HgCd₅S₄Te₂ in P1 | DFT-PBEsol | shear modulus (Hill average) 15.95 GPa | Young's modulus (Hill average) 43.51 GPa | Poisson's ratio (Hill average) 0.363 | longitudinal speed of sound in a polycrystal 3.600 km/s | transverse speed of sound in a polycrystal 1.667 km/s
LiGaC in F-43m | PET-OMat-S+D3(BJ) (machine-learned potential) | shear modulus (Hill average) 126.9 GPa | Young's modulus (Hill average) 280.6 GPa | elastic constant C11 331.4 GPa | elastic constant C12 12.20 GPa | elastic constant C44 108.8 GPa | Poisson's ratio (Hill average) 0.106
WVNbSi₆ in Fmm2 | PET-MAD-S 1.6 (machine-learned potential) | shear modulus (Hill average) 150.9 GPa | Young's modulus (Hill average) 352.0 GPa | Poisson's ratio (Hill average) 0.166 | longitudinal speed of sound in a polycrystal 7.439 km/s | transverse speed of sound in a polycrystal 4.707 km/s | elastic Debye temperature 648.4 K
GaP in P4₂/mnm | PET-OMAD-S (machine-learned potential) | shear modulus (Hill average) 34.80 GPa | Young's modulus (Hill average) 90.17 GPa | elastic constant C11 107.7 GPa | elastic constant C12 55.64 GPa | elastic constant C13 46.44 GPa | elastic constant C33 154.0 GPa; vs experiment: GaP (F-43m): shear modulus 56.5 GPa, Young's modulus 140 GPa
Ti2MoNi in P4/mmm | PET-OMAD-S (machine-learned potential) | shear modulus (Hill average) 49.69 GPa | Young's modulus (Hill average) 135.2 GPa | elastic constant C11 240.4 GPa | elastic constant C12 146.9 GPa | elastic constant C13 101.2 GPa | elastic constant C33 273.2 GPa
ordered Sr₀.₅Ca₀.₅N₆ in F222 | DFT-PBEsol | shear modulus (Hill average) 21.15 GPa | Young's modulus (Hill average) 54.87 GPa | highest zone-centre vibration of the computed cell 2170 cm⁻¹ | energy of mixing from SrN6 and CaN6 in the Fddd structure 1.893 meV/atom | Poisson's ratio (Hill average) 0.297 | longitudinal speed of sound in a polycrystal 5.369 km/s
ordered K₁.₅Na₀.₅Se in P4̄m2 | DFT-PBEsol | shear modulus (Hill average) 7.55 GPa | Young's modulus (Hill average) 19.96 GPa | elastic constant C11 29.26 GPa | elastic constant C12 15.56 GPa | elastic constant C13 11.42 GPa
CuInPbTe3Se in P1 | PET-OMAD-S (machine-learned potential) | shear modulus (Hill average) 11.67 GPa | Young's modulus (Hill average) 30.84 GPa | Poisson's ratio (Hill average) 0.321 | longitudinal speed of sound in a polycrystal 2.593 km/s | transverse speed of sound in a polycrystal 1.331 km/s | elastic Debye temperature 142.0 K
InCsS₂ in I4̄m2 | DFT-PBEsol | shear modulus (Hill average) 18.87 GPa | Young's modulus (Hill average) 47.88 GPa | elastic constant C11 76.27 GPa | elastic constant C12 8.46 GPa | elastic constant C13 21.53 GPa
IrRh5Co4 in Cmmm | PET-OMat-S (machine-learned potential) (remark: not the ground state) | shear modulus (Hill average) 123.3 GPa | Young's modulus (Hill average) 289.3 GPa | highest zone-centre vibration of the computed cell 241.1 cm⁻¹ | energy of mixing from Rh3Co2 and Ir3Co2 in the I4/mmm structure 0.461 meV/atom | Poisson's ratio (Hill average) 0.173 | longitudinal speed of sound in a polycrystal 5.056 km/s
LaRhNiP2 in I-4m2 | MACE-MPA-0 (machine-learned potential) | shear modulus (Hill average) 49.47 GPa | Young's modulus (Hill average) 130.1 GPa | elastic constant C11 212.2 GPa | elastic constant C12 77.75 GPa | elastic constant C13 95.63 GPa | elastic constant C33 123.0 GPa
RhSrO₆I in P312 | SevenNet-l3i5 (machine-learned potential) | shear modulus (Hill average) 38.05 GPa | Young's modulus (Hill average) 100.0 GPa | elastic constant C11 176.6 GPa | elastic constant C12 91.63 GPa | elastic constant C13 54.27 GPa | elastic constant C33 102.5 GPa
PtLiCsF₆ in P312 | SevenNet-0 (machine-learned potential) | shear modulus (Hill average) 10.47 GPa | Young's modulus (Hill average) 27.59 GPa | elastic constant C11 40.08 GPa | elastic constant C12 20.50 GPa | elastic constant C13 17.05 GPa | elastic constant C33 38.32 GPa
Ba₂SrNBi in P4/mmm | DFT-PBEsol | shear modulus (Hill average) 29.58 GPa | Young's modulus (Hill average) 71.74 GPa | elastic constant C11 78.15 GPa | elastic constant C12 21.56 GPa | elastic constant C13 22.02 GPa | elastic constant C33 87.34 GPa
ordered Ga₀.₂₅Al₀.₇₅P₀.₂₅As₀.₇₅ in Pm | DFT (r2SCAN) | shear modulus (Hill average) 47.50 GPa | Young's modulus (Hill average) 118.7 GPa | Poisson's ratio (Hill average) 0.250 | Vickers hardness (empirical estimate) 7.173 GPa | longitudinal speed of sound in a polycrystal 6.123 km/s
In₄Co in I4/mmm | MACE-MPA-0 (machine-learned potential) | shear modulus (Hill average) 16.17 GPa | Young's modulus (Hill average) 44.20 GPa | highest zone-centre vibration of the computed cell 188.7 cm⁻¹ | Poisson's ratio (Hill average) 0.367 | longitudinal speed of sound in a polycrystal 3.242 km/s | transverse speed of sound in a polycrystal 1.487 km/s